{"compound": "TlIn2NpO8", "space_group": "Cmmm, #65", "method": "r²SCAN shifted to the HSE06 gap + SOC", "refractive index at long wavelengths": 2.22, "electronic permittivity": 4.92, "refractive index at 589 nm": 2.34, "birefringence at long wavelengths": 0.181, "birefringence at 589 nm": 0.220, "onset of direct absorption at 1 per μm [eV]": 2.50}
{"compound": "Cu2CdGeS4", "space_group": "I-42m, #121", "method": "r²SCAN shifted to the HSE06 gap", "refractive index at long wavelengths": 2.68, "electronic permittivity": 7.17, "refractive index at 589 nm": 2.95, "birefringence at long wavelengths": 0.099, "birefringence at 589 nm": 0.162, "onset of direct absorption at 1 per μm [eV]": 1.63}
{"compound": "K2PbHgI4", "space_group": "C2/m, #12", "method": "r²SCAN+rVV10 shifted to the HSE06 gap", "refractive index at long wavelengths": 2.15, "electronic permittivity": 4.64, "refractive index at 589 nm": 2.28, "birefringence at long wavelengths": 0.045, "birefringence at 589 nm": 0.056, "Abbe number": 12}
{"compound": "Fr2CuMnS4", "space_group": "Fddd, #70", "method": "r²SCAN+rVV10 shifted to the HSE06 gap", "refractive index at long wavelengths": 2.70, "electronic permittivity": 7.30, "refractive index at 589 nm": 2.20, "birefringence at long wavelengths": 0.883, "birefringence at 589 nm": 0.362, "onset of direct absorption at 1 per μm [eV]": 1.00}
{"compound": "ScIn(BO3)2", "space_group": "R-3", "method": "r²SCAN shifted to the HSE06 gap", "refractive index at long wavelengths": 1.82, "electronic permittivity": 3.31, "refractive index at 589 nm": 1.84, "birefringence at long wavelengths": 0.070, "birefringence at 589 nm": 0.073, "Abbe number": 51}
{"compound": "ScGe2TaO8", "space_group": "I-4m2, #119", "method": "r²SCAN shifted to the HSE06 gap", "refractive index at long wavelengths": 1.99, "electronic permittivity": 3.96, "refractive index at 589 nm": 2.02, "birefringence at long wavelengths": 0.092, "birefringence at 589 nm": 0.095, "Abbe number": 40}
{"compound": "SrAg2NpCl8", "space_group": "P-1, #2", "method": "r²SCAN+rVV10 shifted to the HSE06 gap", "refractive index at long wavelengths": 1.86, "electronic permittivity": 3.47, "refractive index at 589 nm": 1.93, "birefringence at long wavelengths": 0.106, "birefringence at 589 nm": 0.169, "onset of direct absorption at 1 per μm [eV]": 2.46}
{"compound": "NaAgZrSe3", "space_group": "P21/m, #11", "method": "r²SCAN shifted to the HSE06 gap", "refractive index at long wavelengths": 2.82, "electronic permittivity": 7.97, "refractive index at 589 nm": 3.41, "birefringence at long wavelengths": 0.260, "birefringence at 589 nm": 0.619, "onset of direct absorption at 1 per μm [eV]": 1.68}
{"compound": "Tl2ThAs2O6", "space_group": "C2/m", "method": "r²SCAN+rVV10 shifted to the HSE06 gap", "refractive index at long wavelengths": 2.05, "electronic permittivity": 4.21, "refractive index at 589 nm": 2.12, "birefringence at long wavelengths": 0.064, "birefringence at 589 nm": 0.064, "Abbe number": 22}
{"compound": "Ca2SiS4", "space_group": "Fddd", "method": "r²SCAN shifted to the HSE06 gap", "refractive index at long wavelengths": 2.09, "electronic permittivity": 4.36, "refractive index at 589 nm": 2.16, "birefringence at long wavelengths": 0.017, "birefringence at 589 nm": 0.019, "Abbe number": 23}
{"compound": "C8H12O4", "space_group": "P-1, #2", "method": "r²SCAN+rVV10 shifted to the HSE06 gap", "refractive index at long wavelengths": 1.58, "electronic permittivity": 2.50, "refractive index at 589 nm": 1.59, "birefringence at long wavelengths": 0.096, "birefringence at 589 nm": 0.101, "Abbe number": 71}
{"compound": "NaInSiF6", "space_group": "P312, #149", "method": "r²SCAN shifted to the HSE06 gap", "refractive index at long wavelengths": 1.51, "electronic permittivity": 2.27, "refractive index at 589 nm": 1.53, "birefringence at long wavelengths": 0.012, "birefringence at 589 nm": 0.017, "Abbe number": 28}
{"compound": "C6H6Cl2KNO3S", "space_group": "P21/c", "method": "r²SCAN+rVV10 shifted to the HSE06 gap", "refractive index at long wavelengths": 1.74, "electronic permittivity": 3.04, "refractive index at 589 nm": 1.78, "birefringence at long wavelengths": 0.160, "birefringence at 589 nm": 0.184, "Abbe number": 29}
{"compound": "NaCdZr2F11", "space_group": "C2/m, #12", "method": "r²SCAN shifted to the HSE06 gap", "refractive index at long wavelengths": 1.46, "electronic permittivity": 2.15, "refractive index at 589 nm": 1.47, "birefringence at long wavelengths": 0.026, "birefringence at 589 nm": 0.028, "Abbe number": 76}
{"compound": "ordered Rb0.5K0.5MgSb", "space_group": "P4mm, #99", "method": "r²SCAN+rVV10 shifted to the HSE06 gap", "refractive index at long wavelengths": 2.68, "electronic permittivity": 7.19, "refractive index at 589 nm": 3.18, "birefringence at long wavelengths": 0.080, "birefringence at 589 nm": 0.203, "onset of direct absorption at 1 per μm [eV]": 2.04}
{"compound": "CsTl2NbSe4", "space_group": "I222, #23", "method": "r²SCAN+rVV10 shifted to the HSE06 gap", "refractive index at long wavelengths": 2.84, "electronic permittivity": 8.08, "refractive index at 589 nm": 3.10, "birefringence at long wavelengths": 0.181, "birefringence at 589 nm": 0.863, "onset of direct absorption at 1 per μm [eV]": 0.76}
{"compound": "K3AgSn3Se8", "space_group": "P4/nbm, #125", "method": "r²SCAN+rVV10 shifted to the HSE06 gap", "refractive index at long wavelengths": 2.50, "electronic permittivity": 6.24, "refractive index at 589 nm": 2.87, "birefringence at long wavelengths": 0.313, "birefringence at 589 nm": 0.485, "onset of direct absorption at 1 per μm [eV]": 2.30}
{"compound": "MgCoCrS4", "space_group": "Imma", "method": "r²SCAN shifted to the HSE06 gap", "refractive index at long wavelengths": 2.81, "electronic permittivity": 7.91, "refractive index at 589 nm": 3.28, "birefringence at long wavelengths": 0.109, "birefringence at 589 nm": 0.175, "onset of direct absorption at 1 per μm [eV]": 2.18}
{"compound": "La2CuZrO6", "space_group": "P21/m, #11", "method": "r²SCAN shifted to the HSE06 gap", "refractive index at long wavelengths": 2.12, "electronic permittivity": 4.48, "refractive index at 589 nm": 2.19, "birefringence at long wavelengths": 0.146, "birefringence at 589 nm": 0.206, "Abbe number": 18}
{"compound": "SrPbBr2F2", "space_group": "P4mm, #99", "method": "r²SCAN shifted to the HSE06 gap", "refractive index at long wavelengths": 1.98, "electronic permittivity": 3.93, "refractive index at 589 nm": 2.04, "birefringence at long wavelengths": 0.086, "birefringence at 589 nm": 0.097, "Abbe number": 25}
{"compound": "Li2ErTmS4", "space_group": "P2/m, #10", "method": "r²SCAN shifted to the HSE06 gap", "refractive index at long wavelengths": 2.32, "electronic permittivity": 5.38, "refractive index at 589 nm": 2.43, "birefringence at long wavelengths": 0.095, "birefringence at 589 nm": 0.117, "Abbe number": 16}
{"compound": "La2O3", "space_group": "R-3, #148", "method": "r²SCAN shifted to the HSE06 gap", "refractive index at long wavelengths": 1.94, "electronic permittivity": 3.78, "refractive index at 589 nm": 1.98, "birefringence at long wavelengths": 0.055, "birefringence at 589 nm": 0.058, "Abbe number": 35, "lab value": "La2O3 (P-3m1): refractive index 2.03 (at 589 nm), electronic permittivity 4 (refractive index squared)"}
{"compound": "Rb5CuCl6", "space_group": "C2/m, #12", "method": "r²SCAN+rVV10 shifted to the HSE06 gap", "refractive index at long wavelengths": 1.57, "electronic permittivity": 2.45, "refractive index at 589 nm": 1.58, "birefringence at long wavelengths": 0.026, "birefringence at 589 nm": 0.027, "Abbe number": 47}
{"compound": "TlScCr2O8", "space_group": "P-3m1, #164", "method": "r²SCAN shifted to the HSE06 gap", "refractive index at long wavelengths": 2.06, "electronic permittivity": 4.26, "refractive index at 589 nm": 2.16, "birefringence at long wavelengths": 0.006, "birefringence at 589 nm": 0.009, "Abbe number": 15}